Simulation summary

Crystal & Space group & Case & Method & Remark & Result \\
\hline
AgSnSe$_2$ & R$\bar{3}$m, #166 & - & PW91 & - & mean density of states in a window of roughly ±0.4 eV centred on E$_F$ 0.262 states/eV per atom \\
HfB$_2$ & P$\bar{3}$m1, #164 & neutral vacant Hf site, 54-atom supercell & DFT (r2SCAN) & - & mean density of states in a window of roughly ±0.4 eV centred on E$_F$ 0.114 states/eV per atom \\
GeSb$_2$SeTe$_3$ & R3m, #160 & - & DFT (PBE) & - & mean density of states in a window of roughly ±0.4 eV centred on E$_F$ 0.351 states/eV per atom \\
Ti$_2$AlN MAX phase & - & - & DFT (PBE) & - & mean density of states in a window of roughly ±0.4 eV centred on E$_F$ 0.443 states/eV per atom \\
Pd$_6$GeSi$_2$ & P3, #143 & neutral vacant Si site (site 2 of 2), 27-atom supercell & DFT (PBE) & - & mean density of states in a window of roughly ±0.4 eV centred on E$_F$ 0.356 states/eV per atom \\
NbSeTe & P$\bar{3}$m1, #164 & Sb substituting for Se, site fraction 1/8 & PBE+D3(BJ) & - & mean density of states in a window of roughly ±0.4 eV centred on E$_F$ 0.704 states/eV per atom \\
FeCo$_2$NiB$_2$ & Cm, #8 & - & DFT (r2SCAN) & - & mean density of states in a window of roughly ±0.4 eV centred on E$_F$ 0.676 states/eV per atom; DOS spin polarization near E$_F$ -61.99 %; maximum spin magnetic moment on a single atom 2.468 Bohr magnetons \\
ZrTaN2 & P-6m2 & neutral Ta vacancy, 36-atom cell & SCAN & - & mean density of states in a window of roughly ±0.4 eV centred on E$_F$ 0.343 states/eV per atom \\
NiFe & R$\bar{3}$m, #166 & neutral vacant Fe site, 32-atom supercell & DFT (r2SCAN) & - & mean density of states in a window of roughly ±0.4 eV centred on E$_F$ 0.924 states/eV per atom; DOS spin polarization near E$_F$ -71.05 %; net spin magnetic moment per cell 54.76 Bohr magnetons; maximum spin magnetic moment on a single atom 2.948 Bohr magnetons \\
KCu4S3 & P4/mmm & Se substituting for S (4-fold site), 1 in 12 & DFT (PBEsol) & - & mean density of states in a window of roughly ±0.4 eV centred on E$_F$ 0.497 states/eV per atom \\
AlB2-type VB$_2$ & P6/mmm, #191 & - & DFT (LDA) & - & mean density of states in a window of roughly ±0.4 eV centred on E$_F$ 0.381 states/eV per atom \\
TaRe & Cmmm & - & DFT (LDA) & - & mean density of states in a window of roughly ±0.4 eV centred on E$_F$ 0.536 states/eV per atom \\
NiSi$_2$ & R$\bar{3}$m, #166 & Sb substituting for Si, biaxial ε$_∥$ = -2% on (111), 25% Sb & DFT (PBEsol) & - & mean density of states in a window of roughly ±0.4 eV centred on E$_F$ 0.378 states/eV per atom \\
Ti8Si7Ge & C2/m & Sn substituting for Si (site 2 of 5), 1 in 14 & DFT (LDA) & - & mean density of states in a window of roughly ±0.4 eV centred on E$_F$ 0.597 states/eV per atom \\
Mo$_2$WC$_3$ & R32, #155 & - & DFT (r2SCAN) & - & mean density of states in a window of roughly ±0.4 eV centred on E$_F$ 0.185 states/eV per atom \\
TiTaSi4 & C2/m & - & DFT (PBE) & - & mean density of states in a window of roughly ±0.4 eV centred on E$_F$ 0.419 states/eV per atom \\
HfZr$_3$N$_4$ & P$\bar{3}$m1, #164 & Ti substituting for Zr (site 1 of 3), Ti doping level: 16.7% & DFT (PBEsol) & - & mean density of states in a window of roughly ±0.4 eV centred on E$_F$ 0.274 states/eV per atom \\
Ti3Co3Ge2Si & P3 & Pb substituting for Ge (next to 6 Co and 3 Ti), 1 in 6 & DFT (PBEsol) & - & mean density of states in a window of roughly ±0.4 eV centred on E$_F$ 0.721 states/eV per atom \\
Sn3Ge3P2N6 & P-6 & - & revPBE & - & mean density of states in a window of roughly ±0.4 eV centred on E$_F$ 0.165 states/eV per atom \\
YB$_2$C$_2$ & P4/mbm, #127 & Ta substituting for Y, site fraction 1/8 & DFT (PBEsol) & - & mean density of states in a window of roughly ±0.4 eV centred on E$_F$ 0.153 states/eV per atom \\
InSbTe$_3$ & P$\bar{1}$, #2 & Ge substituting for In, site fraction 1/6 & DFT (r2SCAN) & doubtful & mean density of states in a window of roughly ±0.4 eV centred on E$_F$ 0.260 states/eV per atom \\
CaPtGa & Pnma, #62 & - & r²SCAN+SOC & - & mean density of states in a window of roughly ±0.4 eV centred on E$_F$ 0.503 states/eV per atom \\
C54 TiSi$_2$ & - & - & DFT (PBE) & - & mean density of states in a window of roughly ±0.4 eV centred on E$_F$ 0.369 states/eV per atom \\
cubic Ti$_2$C & - & neutral interstitial H, 24-atom supercell & DFT (LDA) & - & mean density of states in a window of roughly ±0.4 eV centred on E$_F$ 0.504 states/eV per atom \\
Cr$_3$Ir & Pm$\bar{3}$n, #223 & Au substituting for Ir, Au doping level: 12.5% & DFT (PBE) & doubtful & mean density of states in a window of roughly ±0.4 eV centred on E$_F$ 1.407 states/eV per atom \\
Zr$_3$TiGaAl$_3$ & Pm, #6 & - & DFT (PBE) & - & mean density of states in a window of roughly ±0.4 eV centred on E$_F$ 0.752 states/eV per atom; Ti$_4$GaAl$_3$–Zr$_4$GaAl$_3$ mixing energy (Pmmm endmembers as reference) 17.53 meV/atom \\
HfAl & P4/mmm, #123 & Nb substituting for Hf, Nb doping level: 12.5% & DFT (PBE) & - & mean density of states in a window of roughly ±0.4 eV centred on E$_F$ 0.673 states/eV per atom \\
L21 MnRh$_2$Ti & - & - & DFT (r2SCAN) & - & mean density of states in a window of roughly ±0.4 eV centred on E$_F$ 0.304 states/eV per atom; DOS spin polarization near E$_F$ 19.27 %; maximum spin magnetic moment on a single atom 3.942 Bohr magnetons \\
Sc$_2$CO & P$\bar{6}$m2, #187 & - & DFT (PBE) & - & mean density of states in a window of roughly ±0.4 eV centred on E$_F$ 0.094 states/eV per atom \\
Ti$_4$Ge$_3$Si$_5$ & C2, #5 & Al substituting for Ge (site 2 of 3), site fraction 1/9 & DFT (PBEsol) & - & mean density of states in a window of roughly ±0.4 eV centred on E$_F$ 0.387 states/eV per atom \\
CaCuP & P63/mmc & - & DFT (PBEsol) & - & mean density of states in a window of roughly ±0.4 eV centred on E$_F$ 0.215 states/eV per atom \\
Ta$_2$SiGe & Pmmm, #47 & - & WC & - & mean density of states in a window of roughly ±0.4 eV centred on E$_F$ 0.448 states/eV per atom \\